First-principles data

| Compound | Space group | Functional | Bulk modulus [GPa] |
|---|---|---|---|
| LiSn<sub>2</sub>I<sub>5</sub> (lithium tin iodide) | No. 5 | optB88-vdW | 13 |